First-principles data

Calculations on the initial uptake of tricarbonyl(2,3-dimethylbutadiene)ruthenium with no inhibitor on bare TiC(100) versus methylated amorphous SiO2 (a model of SiOCH), with 2.8 Si-CH3 and 1.4 OH per nm² (precursor partial pressure 10 Pa) with transition-state theory on rev-vdW-DF2//r2SCAN+rVV10 (no better than guessing on published processes) (remark: this method missed its lab check on sticking probabilities; first steps on ideal surfaces, not a film's selectivity; one patch of a glass that a learned potential made; the limits are for a further step that takes 1 s or no time; the slab may have a lower form; this approach missed its lab check on selectivity; uptake on SiOCH may be too low; uptake on TiC(100) may be too high) yield a lower limit of log10 of the uptake rate on TiC(100) over that on SiOCH at 250 °C of 10.5, a lower limit of log10 of the uptake rate on TiC(100) over that on SiOCH at 350 °C of 6.8, an upper limit of the base-10 logarithm of the uptake rate on TiC(100) relative to SiOCH at 250 °C of 14.6 and an upper limit of the base-10 logarithm of the uptake rate on TiC(100) relative to SiOCH at 350 °C of 12.7.